Simulation summary

When HF on clean W(110) (coverage 0.88 per nm², intact) is calculated with rev-vdW-DF2 (remark: at best metastable, as a reacted form is lower in r2SCAN+rVV10), the shortest bond from adsorbate F to surface W is 2.44 Å.

We ran PBEsol ΔSCF on r2SCAN+rVV10 geometries on a C atom (in C10H18HfNO; bonded to H, O and 2 C) of the adsorbed product of the step O-Hf(C5H5)(NMe2)2* + iPrOH → O-Hf(C5H5)(NMe2)(OiPr)* + HNMe2 (earlier: HfCp(NMe2)3 binds at O-H and loses NMe2 as HNMe2) on α-cristobalite SiO₂(101) slab with single (Q3) silanols at a coverage of 4.9 nm⁻² (coverage 0.61 per nm²) (remark: its lab check passed, but had no case like this; the product may have lower forms) and found that its core-level C 1s binding energy (from the vacuum level of the adsorbate-free surface, calibrated to one measured line) is 291.89 eV.

We ran rev-vdW-DF2//r2SCAN+rVV10 on WF₆/Cu₂O(111), clean surface (coverage 0.81 per nm², intact) (remark: not checked against measurements) and found that its adsorption energy (negative if bound) is -0.87 eV.

We ran LAK + Landauer transport on Cl on Si sites of the (011) twin boundary in the C54 polymorph of TiSi₂ (3.53 solute atoms per nm², with a the shortest axis and c the longest) (remark: the same calculation in r2SCAN missed its lab check on pure metals' clean boundaries) and found that its specific resistance added to the clean boundary's is 1.53 fΩ m², its specific resistance is 2.34 fΩ m², its mean electron reflection probability is 59.0 % and its Landauer conductance per area is 0.2525 ×10¹⁵ S/m².

We ran ωB97M-V//ωB97X-D3(BJ) on the dissociation of rearranged V(O)H₃⁺ into VH₃ and O⁺ in the gas phase (remark: not checked against measurements; unsure, as CCSD(T) disagrees; spin-contaminated; lacks the spin-orbit correction) and found that its dissociation energy at 0 K is 12.53 eV.

We ran ωB97M-V//r2SCAN+rVV10 on the reaction Ga* + NMe3(g) → Ga(NMe3)* at a top Ga atom (originally bonded to 3 F and 2 O) on F-terminated β-Ga₂O₃(010) (11.6 F/nm²) (1.37 nm² cell) (remark: not checked against measurements; the surface is metastable, as it has a lower form) and found that its reaction energy of the ligand's uptake is -1.89 eV.

We ran HSE06-D3(BJ)//r2SCAN+rVV10 on the reaction Mo(NMe2)4 → Mo(NMe2)3* + NMe2* (opening one of the surface's Si-Si bonds; Mo(NMe2)4 = tetrakis(dimethylamido)molybdenum) on Si(100) (2×1) reconstructed surface with every dimer atom capped by one H (1.18 nm² cell) (remark: r2SCAN+rVV10 missed its lab check on barriers; a higher saddle may lie on the way; a structure isn't fully relaxed; an electron probably moves on adsorption; an unconfirmed saddle) and found that its activation barrier (from the adsorbed state) is 1.11 eV.

We ran transition-state theory on HSE06-D3(BJ)//r2SCAN+rVV10 on the reaction N-H* + Ru(tmm)(CO)3 → N-Ru(CO)3(tmm·H)* (Ru(tmm)(CO)3 = tricarbonyl(trimethylenemethane)ruthenium) at a full inhibitor layer of CF3COOH (bound by CF3COOH + NH2* → C2O2F3* + NH3; 3.4 per nm²), less one molecule per cell, on a-Si₃N₄ with 4.3 NH₂/nm² and 4.3 NH/nm² (1.16 nm² cell, gas at 10 Pa) (remark: not checked against measurements; from a constrained structure, not a true saddle; its edge-sharing tetrahedra may be unusually reactive; one patch of a glass that a learned potential made; the product can fall back, so it assumes a further step that takes 1 s; the slab has a lower form; the true top may be higher; with estimated vibrations) and found that its log10 of the net rate per site in s⁻¹, ignoring competing reactions (150 °C) is -15.5, its log10 of the net rate per site in s⁻¹, ignoring competing reactions (250 °C) is -15.1 and its log10 of the net rate per site in s⁻¹, ignoring competing reactions (350 °C) is -14.9.